Ba(H2PO4)2 (Pccn): theory against experiment

Density. Calculations give 3.2 g/cm³ with r2SCAN meta-GGA. Measurements give 3.21 g/cm³ (orthorhombic, single crystal).